Simulation summary

Calculations on BWO (Bi2WO6) (No. 41) ((001) biaxial strain, ε∥ = -4.5%, ε⊥ = 0) with r²SCANh yield a calculated min. direct gap of 2.981 eV.

With HSE, we obtain for Cu4AlGa2BS8 (No. 5) ((001) biaxial strain, ε∥ = -1.5%, ε⊥ = 0) a calculated min. direct gap of 2.926 eV.

Calculations on Ga6PAs5 (No. 5) with QSGW yield a calculated min. direct gap of 1.881 eV.

With SOGGA11-X, we obtain for stannite Cu2CdSiTe4 (biaxial ε∥ = -4.5%, (100) plane) a calculated min. direct gap of 2.758 eV.

With LDA (VWN), we obtain for PbCd2S3 (No. 156) a calculated min. direct gap of 1.426 eV.

With HSE, we obtain for Al4PAsSb2 (No. 38) (P = 1 GPa) a calculated min. direct gap of 1.286 eV.

Calculations on AgGaP2Se6 (P-31c) with HSE06+D3 yield a calculated min. direct gap of 1.591 eV. When AgGaP2Se6 (α, orthorhombic, Pbca) is measured, the band gap is 2.6 eV.

With HSE, we obtain for MgGe2Sn2O5 (No. 8) a calculated min. direct gap of 2.541 eV.